Calculated properties

Cs2TlSb in P21/m was studied in PBEsol, where its CBM effective mass equals 0.62 m_e.